First-principles data

Crystal  Space group  System  Method  D_calc [g/cm3]  Mean NN distance [Å]  Shortest Sn nearest-neighbour distance [Å]  Largest Sn–ligand distance in the first coordination shell [Å]  Mean transverse strain ε_trans [%]
cubic SnInNb6  Pm-3, #200  +2% uniaxial strain along [001]  r²SCAN  8.742  2.690  2.955  2.987  -0.707